DFT results

monoclinic ordered Mg0.5Cd0.25Zn0.25O [#6]
functional: PBEsol+D3
remark: doubtful: it includes the strain energy of another functional's geometry
formation energy: -1.96 eV per atom

ilmenite-type ZnSiO3
functional: r²SCAN
remark: doubtful: it includes the strain energy of another functional's geometry
formation energy: -2.41 eV per atom
observed: ZnSiO3 (phase not stated): formation enthalpy = -2.612 eV/atom (298 K)

tetragonal Fe5Pt3Ni2 [#123]
functional: rSCAN
remark: doubtful: it includes the strain energy of another functional's geometry
formation energy: -0.19 eV per atom

tetragonal ordered In0.5Ga0.25Al0.25N [#82]
functional: SevenNet-l3i5 (machine-learned potential)
formation energy: -0.43 eV per atom

orthorhombic Li3Ag2F5 [#71]
functional: PBEsol
formation energy: -2.09 eV per atom

rhombohedral EuNb6Sn4Ge [#166]
functional: PBE+U
formation energy: -0.24 eV per atom

tetragonal Ru3PtNiSi5 [#99]
functional: PBE
formation energy: -0.46 eV per atom

NaS [F-43m]
functional: PBE
formation energy: -0.10 eV per atom
observed: NaS (P-62m): formation enthalpy = -48.1 kcal/mol (298 K)

hexagonal SrSnS3 [#194]
functional: PBE+D3(BJ)
formation energy: -1.02 eV per atom

orthorhombic Fe4Co3Pt [#65]
functional: PBEsol
remark: doubtful: it includes the strain energy of another functional's geometry
formation energy: 0.00 eV per atom

W2MoO9 [P4/mmm]
functional: LDA
remark: doubtful: it includes the strain energy of another functional's geometry
formation energy: -2.49 eV per atom

La2MnNiO6 [Fm-3m]
functional: PBEsol
formation energy: -2.55 eV per atom